DFT results

| compound | case | theory | remark | solute segregation energy, referenced to a substitutional site in bulk Mo (negative values favour segregation) [eV] |
|---|---|---|---|---|
| Re at the bcc Mo Σ5 (310)[001] symmetric tilt GB | substitutional at the most open Mo site, one solute per 0.78 nm² | r2SCAN meta-GGA | this method missed its lab check | 0.00 |